Simulation summary

orthorhombic Zr3Ta (space group Cmcm, orthorhombic) / r²SCAN / interband ε2 (3 eV) 17 / interband ε2 (5 eV) 11
tetragonal Ni12Sn3Ge (space group P4/mmm, tetragonal) / r²SCAN / magnetisation 0.032 T / spin polarisation at Fermi level -48 %
orthorhombic LaNi3B (space group Imma, orthorhombic) / r²SCAN / electrons per atom (filled shells, La 5d) 2.3 / band centre from the Fermi level (filled shells, La 5d) -2.56 eV / electrons per atom (filled shells, La 4f) 0.2 / band centre from the Fermi level (filled shells, La 4f) -1.85 eV / electrons per atom (filled shells, Ni 3d) 8.8 / band centre from the Fermi level (filled shells, Ni 3d) -2.11 eV
triclinic C12H15ClN2OS (space group P-1, triclinic) / HSE06 / calculated band gap 4.91 eV
LaCo2Sn2 (space group C2/m) / r²SCAN / calculated band gap with spin-orbit coupling 0.00 eV
triclinic NpP2IO8 (space group P-1, triclinic) / r²SCAN / net moment 0.06 μB per atom
monoclinic LaYRu2Sn2 (space group Cm, monoclinic) / r²SCAN / calculated band gap 0.00 eV
tetragonal La2Au3ZnAl4 (space group P-4m2, tetragonal) / r²SCAN / mean Bader charge (La) 1.56 e / mean Bader charge (Au) -2.68 e / mean Bader charge (Zn) -0.75 e / mean Bader charge (Al) 1.41 e
trigonal K3Zn2F9 (space group P-3m1, trigonal) / r²SCAN / states at the Fermi level 0.35 per eV per atom
orthorhombic Sr6PS4 (space group Cmcm, orthorhombic) / r2SCAN+rVV10 / energy of formation -2.05 eV per atom
tetragonal Hf2Fe5GeB2 (space group P4/mbm, tetragonal) / r²SCAN / electrons per atom (filled shells, Ge 4p) 3.1 / band centre from the Fermi level (filled shells, Ge 4p) -4.01 eV / electrons per atom (filled shells, B 2p) 2.7 / band centre from the Fermi level (filled shells, B 2p) -3.94 eV
Ac2RuO5 (space group I4/m), 99Ru Mössbauer spectrum / r²SCAN / isomer shift against Ru metal (Ru) 0.20 mm/s / quadrupole coupling (Ru) 2.26 mm/s / field gradient Vzz (Ru) 29.1 ×10²¹ V/m² / field gradient's asymmetry (Ru) 0.00